First-principles data

crystal & space group & case & theory & remark & result \\
\hline
AlN2Ti & I41/amd & vacancy-mediated migration of Ni, atomically ordered alloy, impurity substituting for nitrogen and paired with a vacant nitrogen site & PBEsol on r2SCAN geometries & the same calculation in r2SCAN missed its lab check; diffusion in real samples may be far faster & equilibrium-vacancy diffusion activation energy with the chemical potential set by N2 6.39 eV \\
SiO2/Si0.75Ge0.25(001) strained to Si & - & Si dangling bond (backed by two Si and one Ge, a model of the Pb1 centre) near the interface, 1.0 Å into the Si0.75Ge0.25 from interface 1, total charge 0, reaction: Si• + HF → Si-F + H & r2SCAN + transition-state theory with a kT/h prefactor & one path at one site in one model; a route with other bond changes is lower; an end point may not be fully relaxed; more than one step, with one saddle converged; the path dips below its start; not checked against measurements & log10 of the ZPE-corrected forward rate constant in s⁻¹ at 125 °C -6.4; log10 of the ZPE-corrected forward rate constant in s⁻¹ at 400 °C 1.7 \\
O-vacancy defect near the interface of an amorphous HfO2 film on amorphous InGaZn4O7 & - & mixed Hf/Zn coordination (2 Hf, 1 Zn), 0.2 Å inside a-HfO2 from interface 1 & DFT-HSE06 & one site in one model & total spin magnetisation in charge state 0 0.00 μB; closest Hf···Zn approach across the vacancy at charge state 0 2.87 Å \\
an isolated pair of neutral Mn and Sb atoms & - & lowest electronic state found, the interaction energy over the bare nuclei's repulsion & scalar-relativistic r2SCAN & not checked against measurements & screening function χ at an internuclear separation of 0.3 Å 0.132; screening function χ at an internuclear separation of 0.35 Å 0.104; screening function χ at an internuclear separation of 0.4 Å 0.0835; screening function χ at an internuclear separation of 0.45 Å 0.0680; screening function χ at an internuclear separation of 0.5 Å 0.0552; screening function χ at an internuclear separation of 0.6 Å 0.0355 \\
ZnEt2 adsorbed on hydroxylated monoclinic HfO2(-111), with 2.3 terminal OH and 2.3 bridging OH per nm² & - & undissociated, 0.76 molecules/nm² & r2SCAN+rVV10 & - & substrate deformation energy E_def,sub 0.63 eV; ΔE_def of the adsorbate 0.88 eV; ΔE_int of the deformed adsorbate and slab -3.11 eV; nonlocal dispersion component of E_ads -0.58 eV \\
H interstitial in amorphous In-Ga-Zn-O (In:Ga:Zn = 1:4:1) & - & mean of the samples & DFT-HSE06 & a learned potential made the glass; not checked against measurements; the RPA puts such levels lower in energy; some of its traps are shallow in r2SCAN, and may ionise in a larger cell & EC − ε(+1/-1) with each charge state at its lowest-energy site -0.28 eV \\
gaseous FeH2(CO)2 & - & name: dicarbonyldihydridoiron & binary-encounter-Bethe (BEB) theory on Hartree-Fock orbitals with an ωB97M-V threshold & not checked against measurements; Hartree-Fock's electronic state may differ from DFT's & total electron-impact ionization cross section at 10 eV 0.121 Å²; total electron-impact ionization cross section at 12 eV 0.476 Å²; total electron-impact ionization cross section at 15 eV 1.28 Å²; total electron-impact ionization cross section at 20 eV 2.68 Å²; total electron-impact ionization cross section at 30 eV 5.45 Å²; total electron-impact ionization cross section at 50 eV 8.00 Å² \\
a-In–Ga–Zn–O with cation ratio In:Ga:Zn = 5:1:6 & - & Ga atom (bonded to 4 O; 2.67 Å from the defect) at an O vacancy (charge +2; the missing O was bonded to 1 In, 1 Ga and 1 Zn; nearest metals Zn at 2.4 Å, Ga at 2.7 Å, In at 2.8 Å, Zn at 3.2 Å and Zn at 3.3 Å) & LAK on r2SCAN geometries & such values missed their lab check; a learned potential made the glass & NQCC C_Q for Ga-71 32.2 MHz \\
In3Ni2 & P-3m1 & r2SCAN-relaxed structure & r2SCAN + spin-orbit coupling & - & vF (Fermi-surface average) 7.92 ×10⁵ m/s \\
bare Rh(111) & - & N atom (bonded to 2 H and C, and to Rh of the surface) of intact adsorbed MeNH2, coverage 1.01 per nm² & PBEsol ΔSCF on r2SCAN+rVV10 geometries & its lab check passed, but had no case like this & N 1s BE (vs. EF, one-point calibration to experiment) 399.86 eV \\
(1,5-cyclooctadiene)dimethylplatinum adsorbed on hydroxylated α-Al2O3(0001), with 15.3 bridging OH per nm² & - & coverage 0.73 per nm², intact & HSE06-D3//r2SCAN+rVV10 & not checked against measurements & binding energy to the surface (negative if bound) -1.03 eV \\
gaseous Ta(SH)5 & - & name: pentakis(sulfanyl)tantalum & PBE0-D3(BJ)//ωB97X-D3(BJ) & not checked against measurements & first vertical ionization energy 9.07 eV; first adiabatic ionization energy 8.27 eV; vertical electron affinity (VEA) 2.12 eV; EA_adiab 2.53 eV; VDE (anion) 2.86 eV \\
wurtzite AlN with B on 8.33% of the cation sites, with the dopants filling whole columns along c & - & stress-free, Al44B4N48 cell & DFT-HSE06 & the same calculation in r2SCAN+rVV10 missed its lab check & electromechanical coupling coefficient k_t² 6.7 % \\
a-In–Ga–Zn–O with cation ratio In:Ga:Zn = 3:2:1 & - & O atom (bonded to 1 In, 2 Ga and 1 Zn; 2.50 Å from the defect) at an O vacancy holding two H (charge 0; as two H on metals; the missing O was bonded to 2 In and 1 Zn; nearest metals In at 2.0 Å, Zn at 2.3 Å, In at 2.4 Å, Ga at 2.8 Å and Ga at 3.4 Å) & HSE06 on r2SCAN geometries & such values missed their lab check; a learned potential made the glass & C_Q(¹⁷O) -3.10 MHz \\
cyclo[C(CH2)CHCHCHCH] adsorbed on Sc/Si-terminated ScSi(010) (axes c < a < b) & - & - & detailed balance with unit sticking on RPBE//rev-vdW-DF2 & the same calculation in rev-vdW-DF2 missed its lab check on binding energies & log10 of the thermal desorption rate constant k_des in s⁻¹ at 200 °C -3.8; log10 of the thermal desorption rate constant k_des in s⁻¹ at 300 °C -0.1; log10 of the thermal desorption rate constant k_des in s⁻¹ at 400 °C 2.5 \\
bare Cu(111) slab & - & reaction [C2H5O]* + HfCp(NMe2)3 → NMe2* + [C2H5O]Hf(C5H5)(NMe2)2 (HfCp(NMe2)3 = (cyclopentadienyl)tris(dimethylamido)hafnium) at a full inhibitor layer of ethanol (bound by EtOH → C2H5O* + ½ H2; 4.7 per nm²), less one molecule per cell,, 1.48 nm² surface unit cell, gas-phase pressure of 10 Pa & transition-state theory on rev-vdW-DF2//r2SCAN+rVV10 & not checked against measurements; from a constrained structure, not a true saddle; with estimated vibrations & log10 of net reaction events per site per second at 150 °C, disregarding competing reactions -2.7; log10 of net reaction events per site per second at 250 °C, disregarding competing reactions -2.7; log10 of net reaction events per site per second at 350 °C, disregarding competing reactions -2.7 \\